Simulation summary

| Formula | Space group | Case | Method | Remark | Substitutional energy [eV] |
|---|---|---|---|---|---|
| SnGe5Te6 | Pm | C substituting for Ge (site 3 of 3), 1 in 10 | PET-MAD-S 1.6 (machine-learned potential) | - | 4.24 |
| Ti2InN MAX phase | - | Mg substitutional on Ti, 1 of 16 replaced | BEEF-vdW | doubtful: it includes the strain energy of another functional's geometry | 1.28 |
| 2H-InAs | - | Ga substitutional on In, 1 of 18 replaced | r2SCAN+rVV10 | - | -0.02 |
| SrIr2P2 | P32, no. 145 | Ru substitutional on Ir (site 1 of 2), 1 of 18 replaced | HSE06 | doubtful: it includes the strain energy of another functional's geometry | 0.28 |
| Bi2O2ClBr | P4mm, no. 99 | Hf substitutional on Bi (site 2 of 2), 1 of 8 replaced | LAK | doubtful: it includes the strain energy of another functional's geometry | -3.32 |
| Ca3Pt8In | R3m, no. 160 | Zn substitutional on In, 1 of 4 replaced | PET-OMAD-S (machine-learned potential) | - | 0.66 |
| MgZn6S7 | R3m, no. 160 | As substitutional on S (site 7 of 7), 1 of 21 replaced | PET-OMat-S+D3(BJ) (machine-learned potential) | - | 3.55 |
| TiMnO4 | P21/c, no. 14 | N substitutional on O (next to 1 Mn and 2 Ti), 1 of 24 replaced | AM05 | doubtful: it includes the strain energy of another functional's geometry | 3.94 |
| Ta4W5 | I4/mmm, no. 139 | vanadium substitutional on W (next to 8 W), 1 of 15 replaced | LDA | doubtful: it includes the strain energy of another functional's geometry | 0.24 |
| Y2Cu4SnGe3 | C222, no. 21 | Li substitutional on Cu (site 3 of 3), 1 of 12 replaced | PBEsol | - | -0.04 |
| epsilon-GaSe | - | Hf substitutional on Ga (site 1 of 2), 1 of 16 replaced | r2SCAN+D3(BJ) | - | 1.02 |
| FeCo2Ni2 | I4mm | Au substituting for Co (next to 8 Co and 4 Fe), 1 in 18 | PBEsol | - | 0.69 |
| Mg2BeCdS4 | R3m, no. 160 | In substitutional on Cd (site 1 of 2), 1 of 6 replaced | r2SCAN | - | 1.34 |
| β-GaS | P63/mmc | I substituting for S, 1 in 16 | r2SCAN+rVV10+SOC | doubtful: it includes the strain energy of another functional's geometry | 2.12 |
| Mg2Co2Ge | C2/m, no. 12 | Si substitutional on Ge, 1 of 6 replaced | PET-OMat-S (machine-learned potential) | - | -0.48 |
| Ca2Al2O5 | Ima2, no. 46 | Zr substitutional on Ca, 1 of 8 replaced | BEEF-vdW | doubtful: it includes the strain energy of another functional's geometry | 3.54 |
| BaPd3Ge | Imma | As substituting for Ge, 1 in 6 | PET-OMAD-S (machine-learned potential) | - | -0.09 |
| Rb2PtTe2 | C2/m | Fe substituting for Pt, 1 in 7 | r2SCAN | - | 1.40 |
| SrAsH | P21/m, no. 11 | Se substitutional on As, 1 of 16 replaced | vdW-DF-cx | doubtful: it includes the strain energy of another functional's geometry | -0.29 |
| BiRhF6 | R-3 | Sb substituting for Bi, 1 in 4 | PBEsol | - | 0.60 |
| CsHF | C2/m, no. 12 | O substitutional on F, 1 of 8 replaced | HSE06 | - | 2.70 |
| NiAs-type AlP | P63/mmc, no. 194 | Ti substitutional on Al, 1 of 18 replaced | HSE06 | doubtful: it includes the strain energy of another functional's geometry | -1.41 |
| TaW4Mo | P21/m, no. 11 | Sc substitutional on Ta, 1 of 4 replaced | r2SCAN | - | 1.02 |
| Fe2Co3Ni4 | C2/m | Mn substituting for Ni (next to 5 Co, 2 Fe and 5 Ni), 1 in 16 | PBEsol | - | 0.38 |
| Pt8In2P | Cmmm, no. 65 | Pb substitutional on In, 1 of 6 replaced | PET-MAD-S 1.6 (machine-learned potential) | - | 1.39 |
| famatinite Cu3SbS4 | - | Hf substitutional on Sb, 1 of 4 replaced | r2SCAN | - | -3.95 |
| BaB2VO6 | R-3, no. 148 | Hg substitutional on B, 1 of 8 replaced | HSE06 | doubtful: it includes the strain energy of another functional's geometry | 8.58 |
| NaCuCdS2 | P3m1, no. 156 | Al substitutional on Cd, 1 of 9 replaced | optB86b-vdW | doubtful: it includes the strain energy of another functional's geometry | -0.16 |
| Ta4V3Rh | P4/mmm | Fe substituting for V (site 3 of 3), 1 in 12 | r2SCAN+rVV10 | - | 0.08 |
| ordered Sc0.5Al0.5N | P3m1, no. 156 | Sn substitutional on Al (site 1 of 2), 1 of 8 replaced | LDA | doubtful: it includes the strain energy of another functional's geometry | 4.58 |
| Sc3ZnAl2 | P4/mmm, no. 123 | Ga substitutional on Zn, 1 of 4 replaced | PET-OMat-S (machine-learned potential) | - | -0.45 |
| ordered Ga0.625Al0.375Sb | Cm, no. 8 | Te substitutional on Sb (site 2 of 8), 1 of 24 replaced | r2SCAN | doubtful | 0.42 |